optB86b-vdW predicts that Ba2Ca4Sr3Mg3 intermetallic (C2/m, No. 12) (remark: doubtful: it includes the strain energy of another functional's geometry) has an energy of mixing ΔE_mix (reference states: Ba2SrMg and Ca2SrMg, both in space group P4/mmm) of 5.538 meV per atom.